a free-standing (010) film of 5 cation layers cut from monoclinic (P21/c) Hf0.5Zr0.5O2, Hf and Zr in alternate planes, bare by one-shot HSE06 on r2SCAN+rVV10 orbitals and geometries (remark: not checked against measurements) => E_surf (mean of both faces) 1.37 J m⁻², excess energy over the monoclinic bulk crystal (space group P21/c) 453.8 meV per cation